{"compound": "Cr₂₃C₆", "space_group": "Fm3̄m, cubic", "method": "revPBE+D3", "formation energy [eV/atom]": -0.1, "experiment": "formation enthalpy = -328.4 kJ/mol (cubic, 298 K)"}